Computed values

Calculations on a surface Hf atom (bonded to 3 O, 4 F and H; 2.2 Å below the adsorbate-free surface's top heavy atom) beside intact adsorbed ZnEt2 on fluorinated m-HfO2(-111) at a coverage of 18.3 F atoms nm⁻² (coverage 0.76 per nm²) with PBEsol ΔSCF on r2SCAN+rVV10 geometries (remark: its lab check passed, but had no case like this; the surface is metastable, as it has a lower form; its calibration, in a metal, may not carry over; a bond of the surface opens; less sure, as electrons probably drifted into a level that the hole pulls down; less sure for a transition metal in a compound) yield a Hf 4f7/2 binding energy (referenced to the vacuum level of the adsorbate-free surface, calibrated to one measured line) of 24.05 eV.